Computed values

Crystal & Space group & Theory & Total magnetic moment per atom [μB/atom] \\
\hline
2H delafossite cuprous chromite & - & r²SCAN+U & 0.00 \\
Zr3Ge2 & P4/mbm, #127 & r²SCAN & 0.00 \\
Pd5Al3 & Pbam, #55 & r²SCAN & 0.00 \\
NaCuS2 & Pnnm, #58 & r²SCAN+rVV10 & 0.00 \\
ZrVO4 & P2/c, #13 & r²SCAN+U & 0.00 \\
NaScS2 & R-3m & r²SCAN & 0.00 \\
Li2MgSi & P-43m, #215 & r²SCAN & 0.00 \\
hexagonal magnesium boron nitride & - & GGA-PBEsol & 0.00 \\
Mg4VO5 & R-3m, #166 & r²SCAN+U & 0.00 \\
Ti2ReB2 & P4/mbm & GGA-PBEsol & 0.00 \\
Hf2Ni3Ga5 & Cmc21, #36 & r²SCAN & 0.00 \\
GdThBi2 & R-3m, #166 & r²SCAN & 0.00 \\